Calculated properties

| Compound | System | Theory | Remark | Bond length Ru-O [Å] | Shortest bond length Ru-Ru [Å] | Longest bond length Ru-Ru [Å] | Bond length Ru-C (to the adsorbate) [Å] |
|---|---|---|---|---|---|---|---|
| Ru(0001) with one hcp-bound O atom per four top-layer Ru atoms (2×2 periodicity) | surface Ru atom (bonded to O and 9 Ru, and to C of the adsorbate; 1.1 Å below the adsorbate-free surface's top heavy atom) beside intact adsorbed COS, adsorbed at a surface density of 0.99 × 10¹⁴ per cm² | r2SCAN+rVV10 | partly dissociated, with a bond stretched by over 18%; at best metastable, as a reacted form is lower | 2.04 | 2.62 | 2.81 | 2.02 |